Calculated properties

Calculations on TiZrSi (Pnma) with MACE-MPA-0 (machine-learned potential) (remark: without LO-TO splitting) yield a top zone-centre optical mode of 339 1/cm.
With PET-OMat-S (machine-learned potential), we obtain for Mn5Pb3S8 (P3m1) (remark: not the ground state; without LO-TO splitting) a top zone-centre optical mode of 292 1/cm.
Calculations on InAuSr2 (Amm2) with HSE (remark: without LO-TO splitting) yield a top zone-centre optical mode of 134 1/cm.
With PET-MAD-S 1.6 (machine-learned potential), we obtain for Mg4SSe2Te (I-42m) (remark: without LO-TO splitting) a top zone-centre optical mode of 325 1/cm.
Calculations on C8H6F3NO (P-1) with r2SCAN+D3(BJ) (remark: without LO-TO splitting) yield a top zone-centre optical mode of 3477 1/cm.
Calculations on Al3PAs2 (I-4m2) with GGA-PBEsol (remark: without LO-TO splitting) yield a top zone-centre optical mode of 423 1/cm.
With PET-MAD-S 1.6 (machine-learned potential), we obtain for Cd4AgCu3Hf4Mg4 (P-43m) (remark: without LO-TO splitting) a top zone-centre optical mode of 274 1/cm.
Calculations on Au2AlBO4 (I-4) with SevenNet-l3i5 (machine-learned potential) (remark: without LO-TO splitting) yield a top zone-centre optical mode of 896 1/cm.